Crystal	Symmetry	Case	Theory	Remark	Result
LuAsO4	I41/amd	-	DFT (PBEsol)	-	electron effective mass 0.41 m_e
MnP-type NiSi	Pnma	Fe substituting for Ni, 1 in 16	DFT (PBE)	-	electronic DOS in a window of about ±0.4 eV centered on the Fermi energy 0.303 states/eV per atom
ordered Ge0.5Si2.5N4	Pm	neutral silicon vacancy (VSi) (site 2 of 5), 28 atoms/cell	HSE06 hybrid DFT	-	calculated widest band gap in the vicinity of the Fermi level 2.651 eV; calculated energy of the lowest unoccupied state relative to the highest occupied state 0.839 eV; largest single-site spin moment (m_max) 0.633 Bohr magnetons
MgC2(001)	I4/mmm	14.1 Å thick film	DFT-LDA	-	calculated direct band gap 2.206 eV
Ge3Si2C	Imm2	substitutional bismuth on the germanium site (BiGe) (next to 2 C), with 6.67% bismuth	DFT-LDA	-	lattice parameter a 3.733 Å; unit-cell parameter b 10.93 Å; c 5.172 Å; mean distance between the dopant and its 2 nearest neighbours 2.527 Å; relative change in volume per atom 2.750 %
ordered Na5InSe1.5S2.5	P1	-	DFT (PBEsol)	-	ΔEf -1.00 eV per atom
Zn6As3BrCl2	P31m	-	PET-MAD-S 1.6 (machine-learned potential)	-	volume 24.8 Å³ per atom
In3P2As(100)	Imm2	6.3 Å thick film	HSE06@PBE	-	calculated band gap Eg 1.06 eV
Fe2P	P-62m	neutral phosphorus vacancy (VP) (site 2 of 2), 27 atoms/cell	DFT (PBEsol)	-	mean outward relaxation of the nearest neighbours around the defect -0.145 Å; max. displacement of host atoms 0.322 Å
Ca2NBr(11-20)	R-3m	7.3 Å thick film	DFT (PBEsol)	-	ionization energy 3.12 eV
ordered TiGe0.5Si1.5(100)	C2	8.4 Å thick film	DFT-LDA	doubtful: it includes the strain energy of another functional's geometry	E_surf 2.01 J/m^2
Mo2NbTi	C2/m	neutral carbon at an interstitial site (C_i), 32 atoms/cell	DFT (PBE)	-	max. displacement of host atoms 0.381 Å
FeB-type TiSi	-	neutral titanium vacancy (VTi), supercell of 32 atoms, under titanium-rich conditions	PET-OMat-S (machine-learned potential)	-	E_form 3.03 eV
ordered Al0.25In0.75P	P-43m	neutral indium vacancy (VIn), 32-atom supercell, elemental reference states	SevenNet-l3i5+D3(BJ) (machine-learned potential)	-	E_form 3.30 eV
Sn2ReMoS8	P3m1	neutral tin vacancy (VSn) (site 1 of 2), 36-atom supercell, elemental reference states	DFT-LDA	doubtful: it includes the strain energy of another functional's geometry	E_form 3.11 eV
PdBi(11-20)	P63/mmc	10.7 Å thick film	DFT (PBEsol)	doubtful	electronic DOS in a window of about ±0.2 eV centered on the Fermi energy 0.544 states/eV per atom